r2SCAN+rVV10 with HSE06 band edges gives the cubic AlSb(100)/rhombohedral NaLuS2(10-14) heterointerface a valence offset (film less substrate) of 2.24 eV and a conduction offset (film less substrate) of 0.55 eV.